We ran r2SCAN+rVV10 on cubic niobium nitride (100) on an orthorhombic calcium metaborate (101) substrate (remark: this method failed a lab check: work of separation) and found that its interfacial work of separation is 1.10 J/m^2.